Calculated properties

4H-SiC, B-Cl pair (B_Si–Cl_C), 4H host, defect with charge +2 and Cs point-group symmetry by HSE06 at r2SCAN's lattice => mean distance from B to 3 C neighbours (for the defect's B) 1.643 Å
C (Fd-3m), Al on C's site next to B on C's site, charge 0, C3v symmetry by RPBE at r2SCAN's lattice => mean distance from B to 3 C neighbours (for the defect's B) 1.522 Å